Calculated properties

Calculations on AcCuSeO6 in P312 with DFT (r2SCAN) yield a V/N of 13 Å^3/atom.
Calculations on Ti6In2ON in Fm-3m with TASK yield a magnetic moment of 0.7 μB/atom.
With mBJ, we obtain for Na8Se3O in Pm-3m, #221 a me* of 0.42 mₑ.
Calculations on the gold rhodium fluoride AuRhF4 in Cmmm, #65 with SevenNet-l3i5+D3(BJ) (machine-learned potential) (remark: doubtful: it relaxed to a cell whose proportions differ from the given one's by over 8%; without LO-TO splitting) yield a maximum zone-center phonon frequency (no LO-TO splitting) of 474 1/cm.
Calculations on the V-Pt compound VPt in P21/m, #11 with DFT (LDA) yield an electronic density of states near the Fermi level (within about 0.2 eV) of 0.989 states/eV per atom and a Fermi velocity averaged over the Fermi surface of 3.132 10⁵ m/s.
With DFT (PBEsol), we obtain for the lanthanum yttrium germanide La2YGe in P4/mmm, #123 an electronic density of states near the Fermi level (within about 0.2 eV) of 1.187 states/eV per atom, a Fermi velocity averaged over the Fermi surface of 3.373 10⁵ m/s, a G_VRH of 32.03 GPa, a VRH Young's modulus of 79.90 GPa, an elastic tensor component C11 of 81.75 GPa and an elastic tensor component C12 of 27.93 GPa.
Calculations on wurtzite gallium arsenide (+6.75% shear deformation between [0001] and [11-20]) with hybrid DFT (HSE06) yield a lowest optical-branch frequency at the BZ center (negative for an imaginary mode) of 60.66 1/cm.
Calculations on the sodium indium hydride NaInH4 in Cmcm, #63 with PET-MAD-S 1.6+D3(BJ) (machine-learned potential) yield a G_VRH of 6.74 GPa, a VRH Young's modulus of 17.27 GPa, a Poisson's ratio from the Hill-averaged bulk and shear moduli of 0.281, an isotropic aggregate VP of 2.886 km s⁻¹, a transverse sound velocity vt of the polycrystalline aggregate of 1.592 km s⁻¹ and a θD from elastic constants of 215.3 K.
Calculations on Li2ScTlS2Se2 in P1 (-1.5% uniaxial strain along [010]) with PET-MAD-S 1.6 (machine-learned potential) yield a lowest optical-branch frequency at the BZ center (negative for an imaginary mode) of 65.49 1/cm.
Calculations on the rubidium lithium aluminum chloride Rb2LiAlCl6 in Fm-3m, #225 with DFT (PBEsol) yield a calculated bandgap of 4.1 eV.
Calculations on the Ta-Cr-Ir compound Ta2CrIr in P4/mmm, #123 with SevenNet-0 (machine-learned potential) yield a G_VRH of 40.70 GPa, a VRH Young's modulus of 115.6 GPa, an elastic tensor component C11 of 284.3 GPa, an elastic tensor component C12 of 228.0 GPa, an elastic tensor component C13 of 213.7 GPa and an elastic tensor component C33 of 276.2 GPa.
Calculations on the calcium nickel fluoride CaNiF6 in R-3, #148 with DFT (r2SCAN) yield a calculated bandgap of 2.4 eV.